Simulation summary

compound & case & theory & remark & result \\
\hline
low-density a-InGaZnO4 model with ρ = 5.24 g·cm⁻³ & In atom (with a share of the trapped electrons; neighbours O at 2.19, 2.22, 2.25 and 2.42 Å; nearest metal In at 2.93 Å; 1.65 Å from the defect) at an O vacancy (charge 0; the missing O was bonded to 2 In and 1 Zn; nearest metals In at 1.6 Å, In at 1.7 Å, Zn at 2.2 Å, Ga at 3.2 Å and Zn at 3.3 Å) & HSE06 on r2SCAN geometries & such values missed their lab check, which had only other elements; a learned potential made the glass & quadrupole coupling C_Q of ¹¹⁵In 330 MHz; field-gradient asymmetry η 0.82 \\
α-cristobalite SiO2(101) slab terminated with F at an areal density of 4.9 nm⁻² & etch step (*O)2SiF2 + H2O(g) → (*O)SiF2(OH) + *OH (H2O breaking the Si-O back bond; once the site has reacted with 1 HF), cell area 1.63 nm² & r2SCAN+rVV10 & - & highest occupied level of the slab (before the step, relative to vacuum) -9.26 eV; lowest unoccupied level of the slab (before the step, relative to vacuum) -2.27 eV; change in the cell's outward dipole (at the transition state, from the surface before the step) -0.04 e Å \\